Computed values

| compound | symmetry | case | method | surface energy σ [J m⁻²] |
|---|---|---|---|---|
| Li2Pt (11-20) | P6/mmm | - | r2SCAN | 0.89 |
| B2 IrAl (110) | - | - | r2SCAN | 1.97 |
| Mg2Ga (100) | I4/mmm | - | r2SCAN | 0.63 |
| PtB (10-11) | P63/mmc | - | r²SCAN+rVV10 | 0.65 |
| CaAuSi (031) | Imm2 | - | r2SCAN | 0.99 |
| YPt | Pm-3m | (111) surface | r²SCAN+rVV10 | 1.48 |
| TiNbB2S2 | P3m1 | (0001) surface | r2SCAN | 0.06 |
| NiO2 (0001) | P-3m1 | no spin | PBE | 0.01 |
| LaRhH (111) | Cmcm | - | r²SCAN+rVV10 | 0.81 |
| CuS (10-10) | P63mc | - | r2SCAN | 0.51 |
| Mg5Cu3Sb5 (130) | Imm2 | - | r2SCAN | 0.74 |
| La2PtGe | Amm2 | (111) surface | r2SCAN | 0.87 |
| CaPtBe (112) | I41md | - | r²SCAN+rVV10 | 1.15 |
| AuCd-type MoIr (100) | - | - | PBE | 2.52 |
| Ir4Hg2B3 (001) | Amm2 | - | r²SCAN+rVV10 | 0.60 |
| AcNiSi (001) | P4/nmm | no spin | r²SCAN+rVV10 | 0.48 |
| KRh2Pb2 (001) | I4/mmm | another cut | PBE | 0.40 |
| SrPb (111) | Cmcm | - | PBE | 0.44 |
| SrCu (101) | Pnma | - | r2SCAN | 0.56 |
| MgHF (021) | Pmn21 | - | r²SCAN+rVV10 | 0.81 |
| La2Tl (110) | I4/mmm | - | PBE | 0.61 |
| LaOs2RhB2 | Cmmm | (111) surface | r2SCAN | 2.06 |
| NaIr2P2 | I4/mmm | (001) surface, another cut | r2SCAN | 0.43 |
| KCu2S2 | I4/mmm | (001) surface | PBE | 0.28 |